Computed values

Task: estimate the PBEsol result for the (110) surface plane of CrNi5 (space group P4/mmm) (film 5.2 angstroms in thickness) (remark: doubtful).
Answer: surface energy per unit area 2.80 J m-2

Q: What does r2SCAN+SOC give for the (101) surface plane of V5Mo4Rh (space group P4/mmm) (film 8.9 angstroms in thickness)?
A: The surface energy per unit area is 3.13 J m-2.

Q: What does r2SCAN+SOC give for the (010) surface of Pt5Al (space group Cmmm) (5.8 Å film)?
A: The surface energy per unit area is 1.84 J m-2.

Task: estimate the r2SCAN result for the (100) surface plane of Pd2Ni (space group C2/m) (film 9.8 angstroms in thickness) (remark: doubtful: it includes the strain energy of another functional's geometry).
Answer: surface energy per unit area 1.84 J m-2

Q: What does r2SCAN+rVV10 give for the (010) surface of YScMn2CSi2 (space group Cm) (7.4 Å film)?
A: The surface energy per unit area is 2.20 J m-2.

Task: estimate the r2SCAN+SOC result for the (100) surface plane of CaLa2Pt2 (space group P4/mbm) (film 4.0 angstroms in thickness) (remark: doubtful: it includes the strain energy of another functional's geometry).
Answer: surface energy per unit area 0.97 J m-2

Q: What does r2SCAN+rVV10 give for the (110) surface of Ti4RhCo (space group P4/mmm) (8.5 Å film) (remark: doubtful: it includes the strain energy of another functional's geometry)?
A: The surface energy per unit area is 2.44 J m-2.

Task: estimate the r2SCAN result for the (100) surface plane of YPt2Si (space group Pnma) (film 10.9 angstroms in thickness).
Answer: surface energy per unit area 1.90 J m-2

Q: What does r2SCAN+rVV10 give for the (010) surface of Y3RhNi (space group P21/m) (5.9 Å film)?
A: The surface energy per unit area is 1.33 J m-2.

Q: What does HISS give for the (11-20) surface plane of ZrCuSn (space group P-6m2) (film 8.8 angstroms in thickness) (remark: doubtful: it includes the strain energy of another functional's geometry)?
A: The surface energy per unit area is 1.61 J m-2.

Q: What does PBEsol give for the (10-10) surface plane of ScGaO3 (space group P6_3/mmc) (film 11.4 angstroms in thickness)?
A: The surface energy per unit area is 0.88 J m-2.

Q: What does PET-MAD-S 1.6 (machine-learned potential) give for the (11-20) surface plane of PdAuSnBi (space group P3m1) (film 8.6 angstroms in thickness)?
A: The surface energy per unit area is 0.70 J m-2.

Q: What does HSE06 give for the (100) surface of ZrRuAl (space group Cmcm) (6.1 Å film) (remark: doubtful: it includes the strain energy of another functional's geometry)?
A: The surface energy per unit area is 2.18 J m-2.

Q: What does WC give for the (101) surface plane of BaCo2N2 (space group I4/mcm) (film 5.0 angstroms in thickness) (remark: doubtful: it includes the strain energy of another functional's geometry)?
A: The surface energy per unit area is 1.26 J m-2.

Q: What does PBEsol give for the (11-20) surface plane of NaSe (sodium diselenide) (space group P6_3/mmc) (film 11.6 angstroms in thickness)?
A: The surface energy per unit area is 0.37 J m-2.

Task: estimate the PET-OMat-S+D3(BJ) (machine-learned potential) result for the (001) surface plane of ScAgSe2 (space group P2_12_12_1) (film 19.6 angstroms in thickness).
Answer: surface energy per unit area 0.71 J m-2

Q: What does PBEsol give for the (010) surface plane of GeSiCSn (space group Pmm2) (film 5.6 angstroms in thickness)?
A: The surface energy per unit area is 1.14 J m-2.

Task: estimate the HSE06 result for the (110) surface plane of MgMnAu2 (space group P4/mmm) (film 4.5 angstroms in thickness) (remark: doubtful: it includes the strain energy of another functional's geometry).
Answer: surface energy per unit area 0.91 J m-2

Task: estimate the PET-OMAD-S (machine-learned potential) result for the (11-20) surface of Y2C electride (space group R-3m) (10.7 Å film).
Answer: surface energy per unit area 1.12 J m-2

Q: What does HSE12s give for the (001) surface of AuBiTe (space group P213) (10.3 Å film) (remark: doubtful: it includes the strain energy of another functional's geometry)?
A: The surface energy per unit area is 0.22 J m-2.

Q: What does LDA give for the (11-20) surface plane of ordered Hg0.5Zn0.5O (space group R-3m) (film 6.4 angstroms in thickness) (remark: doubtful: it includes the strain energy of another functional's geometry)?
A: The surface energy per unit area is 0.64 J m-2.

Q: What does PBEsol give for the (010) surface plane of Zr2Co2Al (space group Immm) (film 10.4 angstroms in thickness)?
A: The surface energy per unit area is 2.28 J m-2.

Q: What does r2SCAN give for the (10-10) surface plane of Mg3RhPt2In3 (space group P-62m) (film 13.3 angstroms in thickness) (remark: doubtful: it includes the strain energy of another functional's geometry)?
A: The surface energy per unit area is 1.15 J m-2.

Task: estimate the MACE-MPA-0 (machine-learned potential) result for the (010) surface plane of ordered Sc0.5In0.5N (space group Pmma) (film 8.1 angstroms in thickness).
Answer: surface energy per unit area 1.63 J m-2

Task: estimate the HSE06 result for the (001) surface plane of Ba5As2 (space group C2/c) (film 12.9 angstroms in thickness) (remark: doubtful: it includes the strain energy of another functional's geometry).
Answer: surface energy per unit area 0.40 J m-2

Task: estimate the PBEsol result for the (001) surface plane of Ta6Nb5 (space group C2/m) (film 12.4 angstroms in thickness).
Answer: surface energy per unit area 2.87 J m-2

Q: What does HSE06 give for the (110) surface plane of Zr5C2N3 (space group I4/mmm) (film 9.2 angstroms in thickness) (remark: doubtful: it includes the strain energy of another functional's geometry)?
A: The surface energy per unit area is 1.51 J m-2.

Task: estimate the mBEEF result for the (100) surface plane of LaPdCuSn2 (space group P2_1/m) (film 9.1 angstroms in thickness) (remark: doubtful: it includes the strain energy of another functional's geometry).
Answer: surface energy per unit area 1.01 J m-2

Task: estimate the HISS result for the (110) surface plane of IrCoGa2 (space group P4/mmm) (film 8.3 angstroms in thickness) (remark: doubtful: it includes the strain energy of another functional's geometry).
Answer: surface energy per unit area 1.12 J m-2

Q: What does r2SCAN+SOC give for the (001) surface of MgIn8 (space group I4/mmm) (9.8 Å film) (remark: doubtful)?
A: The surface energy per unit area is 0.32 J m-2.

Q: What does PET-OMat-S (machine-learned potential) give for the (100) surface plane of AgSnBi (space group I4mm) (film 5.0 angstroms in thickness)?
A: The surface energy per unit area is 0.40 J m-2.

Task: estimate the HISS result for the (010) surface plane of ordered In0.5Al0.5Se (space group Cc) (film 4.3 angstroms in thickness) (remark: doubtful: it includes the strain energy of another functional's geometry).
Answer: surface energy per unit area 0.34 J m-2